{"compound": "CsRbGe2Br6", "space_group": "P4/mmm", "system": "on the lattice of CsRbSn2Br6", "method": "PBE", "electron effective mass [m0]": 0.22}
{"compound": "ZrSn3C4", "space_group": "P-43m", "system": "+1.5% uniaxial strain along [001], other dimensions held", "method": "RPBE", "electron effective mass [m0]": 0.39}
{"compound": "CsO", "space_group": "Immm, orthorhombic", "system": "at the lattice parameters of RbO", "method": "PBE", "electron effective mass [m0]": 0.55}
{"compound": "CuBiS2", "space_group": "Pnma", "system": "-3% uniaxial strain along [100]", "method": "PBE", "electron effective mass [m0]": 0.47}
{"compound": "MoMgO4", "space_group": "I4_1/amd, tetragonal", "method": "TPSS", "electron effective mass [m0]": 1.56}
{"compound": "La5AlO9", "space_group": "R3", "method": "rSCAN", "electron effective mass [m0]": 3.21}
{"compound": "NaLiNb2O6", "space_group": "R3", "system": "at 12 GPa", "method": "RPBE", "electron effective mass [m0]": 1.87}
{"compound": "Hf5SiN8", "space_group": "R-3m, rhombohedral", "method": "LDA", "electron effective mass [m0]": 0.33}
{"compound": "ordered InSe0.5S0.5", "space_group": "Pmn2_1, orthorhombic", "method": "PBE", "electron effective mass [m0]": 0.35}
{"compound": "SnZnO2", "space_group": "I4mm, tetragonal", "method": "LDA", "electron effective mass [m0]": 0.24}
{"compound": "Y2GeSiO7", "space_group": "Cm", "method": "PBE", "electron effective mass [m0]": 0.49}
{"compound": "Mo4SSe7", "space_group": "Pm", "system": "-1% uniaxial strain along [100]", "method": "rVV10", "remark": "doubtful", "electron effective mass [m0]": 0.60}
{"compound": "ordered Al0.5Ga0.5Sb0.5As0.5", "space_group": "Cm, monoclinic", "method": "LAK", "electron effective mass [m0]": 0.10}
{"compound": "YLa3O6", "space_group": "P3m1, trigonal", "method": "PBE", "remark": "doubtful", "electron effective mass [m0]": 1.62}
{"compound": "Sr2ZrHfO6", "space_group": "P4/mbm", "method": "PW91", "electron effective mass [m0]": 0.68}
{"compound": "orthorhombic perovskite TiCaO3", "system": "under biaxial strain of +2% in the (001) plane, other dimensions fixed", "method": "PBEsol", "electron effective mass [m0]": 0.70}